DFT results

| Formula | Symmetry | System | Functional | Remark | Result |
|---|---|---|---|---|---|
| TiSi2 | Cmcm | dissolved Nb, rich limits set by the pure elements or spontaneous vacancies, ignoring other compounds | optB86b-vdW on r2SCAN geometries | the same calculation in r2SCAN missed its lab check; this route is in doubt | activation energy for Ti-vacancy-mediated diffusion at equilibrium under Ti-rich conditions, referenced to the most stable site 8.24 eV; Q (V_Ti mechanism, equilibrium, Si-rich, from the most stable site) 6.28 eV |
| gallium phosphide | No. 216 | lattice P atom given an initial recoil energy, PKA bonded to 4 Ga, 144-atom supercell, 0 K, recoil along [-0.08 -1 -0.75], 33° from the direction to a bonded neighbor, impact parameter 0.6 Å relative to the P atom 3.8 Å ahead | r2SCAN molecular dynamics | not checked against measurements | stored energy of the relaxed damage for a recoil energy of 20.6 eV 7.32 eV |
| antipolar orthorhombic (Pbca) Hf0.5Zr0.5O2 doped with 6.25 cat.% Ca, charge-compensated by oxygen vacancies on 3.12% of the O sites | - | film constrained in plane to the (001) net of the polar phase, biaxially strained by +2%, own lowest-energy orientation, alloy modeled by one Hf15Zr15Ca2O62 SQS | r2SCAN+rVV10 | not checked against measurements | ΔE relative to the polar Pca2_1 film -34.2 meV per formula unit |
| H_i point defect near the interface of a-Al2O3 on a-Si3N4 | - | 1.1 Å from interface 2 in a-Si3N4, bonded to 1 O for q = +1 and to 1 Al + 1 Si for q = -1 | HSE06 | one site in one model; a metastable level; its depth differs with its charge; this method missed its lab check | ε(+1/0) − E_VBM, a-Si3N4 2.43 eV; depth of the (+1/0) defect level below the conduction band edge of amorphous Si3N4 2.01 eV; ε(+1/0) − E_VBM, a-Al2O3 4.57 eV; depth of the (+1/0) defect level below the conduction band edge of amorphous Al2O3 0.87 eV |
| Si0.25Ge0.75(001)-2×1:H (termination intact outside the reaction site) | - | band of the scissor of BH2 bonded to two Si (one mode per cell) at the reacting site after the step B2H6(g) → BH3* + BH3(g) (at the two atoms of one dimer (bare Si and bare Si)), cell area 2.5 nm² | rev-vdW-DF2 | not checked against measurements; the product may have lower forms | infrared intensity per cell for polarization perpendicular to the surface 13 km/mol |
| wurtzite Zn0.67Mg0.33O(0001) capacitor with W-terminated WN(0001) electrodes under short-circuit boundary conditions | - | N = 8 cation planes, zigzag-chain ordering of the minority cation, WN (NiAs type) strained to the film, monodomain | r2SCAN+rVV10 | this method missed its lab check; an interface reacted; carriers spilled into the film in r2SCAN+rVV10, so barriers and fields reflect a pinned band edge, not the interface; includes any change in the interface's bonding | electron barrier with polarization pointing away from the electrode minus that with it pointing toward the electrode 0.12 eV; effective screening length λ_eff 0.006 Å |
| bilayer of GaSe-type Ga2SSe (S-Ga-Ga-Se from the bottom) on ZrS2 in AbC BccB stacking | - | sites labeled bottom to top, uppercase for anions and lowercase for cations, strained to the same lattice parameter | r2SCAN+rVV10 | not checked against measurements | energy of the top of the valence band measured from the vacuum level on the upper side, at 0.17 of the distance from Γ to K -6.061 eV; fraction of the VBM state localized on layer 1 from the bottom 10 %; fraction of the VBM state localized on layer 2 from the bottom 90 %; CBM energy at the M point referenced to the top-surface vacuum level -5.062 eV; CBM weight on layer 1 from the bottom 99 %; CBM weight on layer 2 from the bottom 1 % |
| O interstitial in the interfacial region of amorphous Al2O3 on the (-201) surface of β-Ga2O3 | - | 0.7 Å into the β-Ga2O3 from interface 1, bonded to 3 Ga at charge +1, bonded to 3 Ga at charge -2 | r²SCAN | one site in one model; shallow levels aren't counted; the defect moves or rebonds away from this site; its depth differs with its charge | favoured charge state q at EF = E_VBM of β-Ga2O3 1 e; preferred charge state for Fermi level at CBM (β-Ga2O3) -2 e |
| ruthenium | No. 194 | Ni_Ru + O_i defect complex, 96-site supercell, pair distance 1.79 Å, no shared host neighbors, O coordinated to 3 Ru | r²SCAN | - | d_min(O-Ru) 1.91 Å |
| Ca+Nb co-substituted GaN in the zinc blende structure (cation site fractions: Ca 16.7%, Nb 8.33%) | - | σ = 0, single SQS configuration, Ga36Ca8Nb4N48 | LDA | not checked against measurements | E − Ewz 84.5 meV per formula unit |
| monoclinic hafnium oxide | - | Nb_Hf–V_O complex, charge -2, spin 1/2, on the O site with 4 Hf at a mean 2.20 Å, about C1 symmetry, nucleus: Nb with 6 O at 2.08 to 2.36 Å, part of the defect and with the most spin | DD-PBE0 on HSE06 geometries | transition-metal guests' couplings missed their lab check; the orbital term is left out, and may be large | dipolar ⁹³Nb hyperfine coupling T (A∥ = A_iso + 2T) -70.7 MHz |
| interstitial H near the SiO2/Si(001) interface under 1.5% biaxial tensile strain | - | 1.2 Å from interface 1 in a-SiO2, bonded to 1 Si for q = +1 and to 1 H for q = -1 | HSE06 | one site in one model; a metastable level; its rebonding leaves an atom further out short of a bond; the defect moves or rebonds away from this site; the H stays a proton, with its electrons on the stack's own atoms; not converged with the cell's size; its depth differs with its charge; this method missed its lab check | trap energy ET − EV for the 0/-1 transition, referenced to the Si valence band 0.75 eV; Ec − E(0/-1), Si 0.13 eV; ε(0/-1) − E_VBM, a-SiO2 4.35 eV; depth of the (0/-1) defect level below the conduction band edge of amorphous SiO2 3.13 eV |